A Si atom (bonded to 1 F at 1.60 Å and 3 C at 1.83 to 1.86 Å; bonded to the added F; 0.9 Å into the 4H-SiC from the interface) at a Si dangling bond (backed by three C) with added F (charge 0; 0.2 Å into the 4H-SiC from the interface) in a stack of SiO2 on a 4H-SiC(11-20) substrate was studied in HSE06 ΔSCF (remark: atoms' shifts narrowly missed their lab check; one small model of the interface; the frozen core made Si's shifts 12% too large in test molecules), where its Si 2p core-level shift (CLS) referenced to the same atom in the defect-free cell equals 0.97 eV.
the surface step RhCl(PF3)2* + H* → Rh(PF3)2* + HCl* on the Al/Rh-terminated (110) face of RhAl was studied in RPBE//rev-vdW-DF2 (remark: this method puts whole depositions too far uphill), where its reaction energy for separately adsorbed reactants and products equals 0.33 eV.
the isolated neutral Y–Hf diatomic system (lowest electronic state found, relative to the separated-atom limit) was studied in scalar-relativistic PBE0 (remark: not checked against measurements), where its potential energy of interaction with the atoms 0.35 Å apart equals 9484.9 eV, its potential energy of interaction with the atoms 0.4 Å apart equals 6497.8 eV, its potential energy of interaction with the atoms 0.45 Å apart equals 4579.4 eV, its potential energy of interaction with the atoms 0.5 Å apart equals 3259.2 eV, its potential energy of interaction with the atoms 0.6 Å apart equals 1699.2 eV and its potential energy of interaction with the atoms 0.7 Å apart equals 959.7 eV.
SiC (P63mc) (4H polytype, in tension along [2-1-10], other stresses relaxed) was studied in DFT-r2SCAN, where its stored elastic energy at 1% elongation equals 1.6 meV/atom, its stored elastic energy at 2.5% elongation equals 9.6 meV/atom, its stored elastic energy at 5% elongation equals 36.6 meV/atom, its stored elastic energy at 7.5% elongation equals 78.5 meV/atom, its stored elastic energy at 10% elongation equals 132.7 meV/atom and its stored elastic energy at 12.5% elongation equals 197.2 meV/atom.
Within rev-vdW-DF2, CH2CH* → CH2C* + H* on C49 TiSi2(021) (Si-terminated, a < c < b setting) is found to have a transition-state C–H bond length for the bond being broken of 1.60 Å, a ν‡ (magnitude of the imaginary frequency, fixed slab) of 973 cm^-1, a net Bader charge of the adsorbate at the transition state of -1.67 e and a ZPE(TS) − ZPE(reactant state) of -0.18 eV.
SiH2N(C(CH3)(NCH3))(CH3) adsorbed on Ru/Si-terminated CsCl-type RuSi(110) was studied in rev-vdW-DF2, where its intramolecular N–Si bond length of the adsorbed species equals 1.86 Å and its longest Si–H bond in the adsorbed species equals 1.73 Å.
Within PBE0-D3(BJ), the gas-phase reaction Ru(hfac)2(CO)2 → Ru(hfac)(CO)2 + hfac (hfac: hexafluoroacetylacetonato) (remark: not checked against measurements) is found to have a bond dissociation enthalpy (BDE) at 298 K of 322.2 kJ mol⁻¹ and a ΔrS(298 K, 1 bar) of 240 J/(mol K).
1,3-cyclohexadiene on the Ir(111) surface (chd: 1,3-cyclohexadiene) was studied in detailed balance with unit sticking on optB88-vdW//rev-vdW-DF2 (remark: the same calculation in rev-vdW-DF2 missed its lab check on binding energies), where its log10 k_des(200 °C) in s⁻¹ equals -6.3, its log10 k_des(300 °C) in s⁻¹ equals -1.9 and its log10 k_des(400 °C) in s⁻¹ equals 1.1.
the gas-phase ion-pair formation e⁻ + ZnEt(nPr) → ZnEt⁻ + nPr⁺ (rearranged) + e⁻ was studied in PBE0-D3(BJ)//ωB97X-D3(BJ) (remark: not checked against measurements), where its 0 K thermochemical limit for the reaction equals 9.21 eV.
The band of the rock of GeH3 bonded to Si (mixed with the motion of the slab's own bonds; 2 modes per cell) at the reacting site before the step GeH3* → GeH* + H2(g) (at two bonded surface atoms (Si-GeH3 and Si-H)) on otherwise H-passivated (110) surface of Si (1.3 nm² supercell) was studied in DFT-PBEsol, where its harmonic vibrational frequency (intensity-weighted average) equals 456 cm^-1.
Within DFT-r2SCAN, an O atom (bonded to 2 In and 1 Ga; 3.46 Å from the defect) at an O vacancy holding one H (charge -1; as H on metal; the missing O was bonded to 3 In and 1 Ga; nearest metals Ga at 1.7 Å, In at 1.8 Å, In at 2.5 Å, Ga at 3.6 Å and Ga at 3.7 Å) in amorphous In-Ga-O with In:Ga = 1:1 (remark: such values missed their lab check; a learned potential made the glass; metals trap two of the electrons, and in HSE06 such forms are almost never as stable as charge +1) is found to have a C_Q (e²qQ/h) of ¹⁷O of 5.35 MHz and an EFG asymmetry parameter η of 0.43.
Within r²SCAN+rVV10, OH adsorbed on aminated monoclinic HfO2(001), with 3.8 bridging NH2 and 3.8 bridging OH per nm² (molecular adsorption, coverage 0.95 nm⁻²) (remark: the surface is metastable, as it has a lower form) is found to have an adsorbate charge state from Bader charge analysis (net charge, electron gain negative) of -0.51 e, a ΔE_vac on adsorption of -0.01 eV and an absolute Hirshfeld spin moment of the adsorbate of 0.32 μ_B.
Within DFT-PBEsol, an individual Rh ad-atom on Rh(111) whose topmost layer has one in four atoms replaced by Mo (remark: the same calculation in r2SCAN+rVV10 missed its lab check on metal adatoms; the added element's arrangement is assumed) is found to have an E_b of the adatom relative to the free atom (negative = bound) of -5.806 eV.
Within transition-state theory on ωB97M-V//r²SCAN+rVV10, the reaction N-H* + Si2H6 → N-SiH2(SiH3)* + H2 on amorphous Si3N4 with 4.3 NH2 and 4.3 NH per nm² (1.16 nm² cell, gas at 10 Pa) (remark: r2SCAN+rVV10 missed its lab check on sticking probabilities; a lower path may exist; its edge-sharing tetrahedra may be unusually reactive; one patch of a glass that a learned potential made; the slab has a lower form) is found to have a log₁₀ of the net reaction rate per surface site (s⁻¹) at 150 °C, side reactions ignored of -11.8, a log₁₀ of the net reaction rate per surface site (s⁻¹) at 250 °C, side reactions ignored of -9.6, a log₁₀ of the net reaction rate per surface site (s⁻¹) at 350 °C, side reactions ignored of -8.0 and a log₁₀ of the net reaction rate per surface site (s⁻¹) at 450 °C, side reactions ignored of -6.9.
polar Pca2₁ Hf0.5Zr0.5O2 containing Er on 6.25% of cation sites together with compensating O-site vacancies on 1.56% of O sites ((001) film, +2% biaxial strain, one Hf15Zr15Er2O63 SQS) was studied in r²SCAN+rVV10, where its effective coordination number of Er equals 6.3, its mean bond length at Er sites equals 2.266 Å, its effective coordination number of Hf equals 6.6, its mean bond length at Hf sites equals 2.143 Å, its effective coordination number of Zr equals 6.5 and its mean bond length at Zr sites equals 2.152 Å.
A vacancy of Ga next to a vacancy of O in InGaZnO4 (P2/m) (with its cations ordered, on the O site with 2 Ga + 2 Zn neighbours at a mean 1.99 Å, net spin 1 μB at charge +2 and 2 μB at charge +1, in a metastable form at charge +2) was studied in DD-r²SCAN (remark: may be a broken-symmetry spin state; one charge is never the lowest (negative U); such barriers missed their lab check, and real ones can be far lower), where its electron capture barrier E_b (classical, CCD, initial charge state q = +2) equals 1.80 eV, its Marcus activation energy for electron capture by the defect in charge state +2 equals 0.82 eV, its classical hole trapping barrier from configuration-coordinate potential energy curves, defect charge +1 before capture equals 0.00 eV and its non-radiative hole-capture barrier by Marcus theory, starting from charge state +1 equals 0.00 eV.
Within r²SCAN+rVV10, tetragonal (P42/nmc) ZrO2 with Er on 6.25% of the cation sites and compensating vacancies on 1.56% of the O sites (clamped to the polar phase's (001) plane at -2% biaxial strain, in its own lowest orientation, one quasi-random Zr30Er2O63 cell) is found to have a cell volume normalised by the number of cation sites of 33.04 Å^3 and a half the trace of the in-plane stress tensor (tensile positive) of -6.5 GPa.
Within B3LYP-D4/C-PCM with no outer waters, aqueous [In(C6H12NO4)(H2O)3]²⁺ (capped octahedral, singlet, ligand bound by 2 alcohol OH, 1 amine N and 1 carboxyl O, protonated at coordinated alcohol O ×2; ligand, in any protonation state: bicinate) is found to have an In–O(carboxyl) bond length of 2.170 Å, a shortest bond length from In to the ligand's alcohol OH of 2.263 Å, a longest bond length from In to the ligand's alcohol OH of 2.323 Å, an In–N_amine bond distance of 2.375 Å, a shortest bond distance between indium and an aqua ligand of 2.250 Å and a greatest indium–oxygen bond length to an aqua ligand of 2.278 Å.
hexagonal SrGaSn (P63/mmc, No. 194) (r2SCAN-relaxed structure) was studied in DFT-r2SCAN, where its ρ₀λ product along a (constant mean free path approximation) equals 93.1 ×10⁻¹⁶ Ω m², its resistivity–mean free path product for transport along c, constant-λ approximation equals 44.8 ×10⁻¹⁶ Ω m² and its ρ·λ (constant-MFP model, with ρ taken as 3/Tr σ) equals 68.5 ×10⁻¹⁶ Ω m².
tetragonal (P42/nmc) Hf0.5Zr0.5O2 with S on 6.25% of the anion sites (fully relaxed, single Hf16Zr16O60S4 SQS) was studied in r²SCAN+rVV10 (remark: the tetragonal cell is distorted, and is tetragonal only on average), where its average AIM (Bader) charge of Hf equals 2.70 e, its average AIM (Bader) charge of Zr equals 2.65 e, its average AIM (Bader) charge of O equals -1.35 e and its average AIM (Bader) charge of S equals -1.14 e.
Within detailed balance with unit sticking on r²SCAN+rVV10//rev-vdW-DF2, HiPr-amd adsorbed on Ni-terminated δ-Ni2Si(100) (axes b < a < c) (HiPr-amd: N,N'-diisopropylacetamidine) (remark: the same calculation in rev-vdW-DF2 missed its lab check on binding energies) is found to have a log10 k_des(200 °C) in s⁻¹ of -3.5, a log10 k_des(300 °C) in s⁻¹ of 0.6 and a log10 k_des(400 °C) in s⁻¹ of 3.4.
Within r²SCAN-D4//ωB97X-D3(BJ), the AlOF + F⁺ + 2e⁻ channel in the electron ionization of gas-phase AlOF2 (remark: not checked against measurements) is found to have a 0 K thermochemical limit for the reaction of 22.54 eV.
Within optB88-vdW//rev-vdW-DF2, the reaction Rh(Me-amd)(CO)2* → Rh(CH3NC(CH2)NCH3)(CO)2* + H* on Si-terminated MnP-type RhSi(011) (axes b < a < c) (Me-amd: N,N'-dimethylacetamidinate) (remark: the same calculation in rev-vdW-DF2 missed its lab check) is found to have a barrier height from the adsorbed reactant to the transition state of 1.14 eV and an apparent activation barrier, referenced to the gas-phase reactant of -2.47 eV.
Within DFT-PBEsol, a tin interstitial defect (Sn_{i}) in sinoite (Si2N2O) (ground-state configuration along the migration path) (remark: not checked against measurements) is found to have a minimum principal component of the elastic dipole tensor for q = 0 (positive = expansive) of 6.9 eV, a middle principal value of the elastic dipole tensor P_ij at q = 0 (positive = expands the crystal) of 11.3 eV and an elastic dipole tensor, max. principal value (q = 0, > 0 for expansion) of 13.7 eV.
Within PBEsol with a finer k-mesh on r²SCAN+rVV10 geometries, a shorted capacitor of tetragonal (P4mm) BaTiO3 (001) between Ag(001) electrodes (17 cation planes thick, ending in TiO2, fcc Ag strained to fit the film, abrupt single-domain model) (remark: the same calculation in HSE06 missed its lab check; sensitive to the k-mesh; sensitive to spin; carriers spilled into the film in r2SCAN+rVV10, so barriers and fields reflect a pinned band edge, not the interface) is found to have an n-type Schottky barrier with polarisation pointing away from the interface of -0.14 eV, an electron barrier height for polarization directed toward the interface of -0.26 eV, a p-type Schottky barrier with polarisation pointing away from the interface of 1.94 eV and a Φ_p (P pointing toward the interface) of 2.05 eV.
Cu(110) with one Cu atom 2.5 Å below the surface replaced by As was studied in RPBE on rescaled rev-vdW-DF2 geometries (remark: the same calculation in rev-vdW-DF2 missed its lab check on pure metals), where its reaction energy of As-for-Cu substitution by AsH3 gas, with 3/2 H2(g) and solid Cu as by-products equals -0.02 eV and its segregation energy ΔE_seg referenced to a like site 3.7 Å beneath the surface (negative values favour this site) equals 0.05 eV.
The reaction Mo(MeCp)(CO)2(NO) → O* + C8H7MoNO2* (Mo(MeCp)(CO)2(NO) = dicarbonyl(methylcyclopentadienyl)(nitrosyl)molybdenum) on bare TiN(100) slab (1.16 nm² surface unit cell) was studied in optB88-vdW//r²SCAN+rVV10 (remark: r2SCAN+rVV10 missed its lab check on barriers), where its ΔE‡ (from the adsorbed state) equals 0.47 eV and its ΔE_TS (vs. separated reactants) equals -2.12 eV.
aniline on the clean Pt(111) surface (molecular adsorption, coverage 0.94 nm⁻²) was studied in r²SCAN+rVV10, where its E_def,surf equals 0.40 eV, its adsorbate strain energy (distortion/interaction analysis) equals 1.89 eV, its adsorbate-surface interaction energy E_int at the adsorbed geometry equals -4.96 eV and its non-local dispersion part of the adsorption energy equals -0.82 eV.
the reaction CH3CH2CHC* → CH3CHCHC* + H* on Si-terminated tetragonal WSi2(112) was studied in optB88-vdW//rev-vdW-DF2 (remark: not checked against measurements), where its reaction energy for separately adsorbed reactants and products equals -0.64 eV.
Within rev-vdW-DF2, the reaction Ru(EtCp)(dmpd)(g) + 7 N2H4(g) → Ru(s) + 14 HCN(g) + 17 H2(g) (dmpd: 2,4-dimethylpentadienyl) (remark: this method missed its lab check, putting depositions too far uphill) is found to have an electronic energy change of the reaction, ΔE of 17.54 eV, a free energy of reaction, ΔG_r, at 200 °C and a partial pressure of 1 bar for each gas of -2.52 eV, a free energy of reaction, ΔG_r, at 300 °C and a partial pressure of 1 bar for each gas of -5.73 eV and a free energy of reaction, ΔG_r, at 400 °C and a partial pressure of 1 bar for each gas of -9.00 eV.
Within ωB97M(2)//PBE0-D3(BJ), the gas-phase reaction Ir(MeCp)(chd) + NH3 → Ir(NH2)(chd) + MeCpH (chd: 1,3-cyclohexadiene) (remark: not checked against measurements; the saddle lies below the separated products; the barrier from the reactants' complex may be much higher) is found to have a single-step enthalpy of the transition state relative to separated reactants at 298 K of 173.4 kJ mol⁻¹.
An O atom (bonded to 4 In; 3.43 Å from the defect) at an O vacancy (charge +2; the missing O was bonded to 3 In and 1 Ga; nearest metals Ga at 1.9 Å, In at 2.3 Å, In at 2.5 Å, In at 2.5 Å and In at 3.4 Å) in amorphous In-Ga-O with In:Ga = 3:1 was studied in HSE06 on r²SCAN geometries (remark: such values missed their lab check; a learned potential made the glass; includes a lasting rearrangement of the glass), where its C_Q (e²qQ/h) of ¹⁷O equals 2.91 MHz.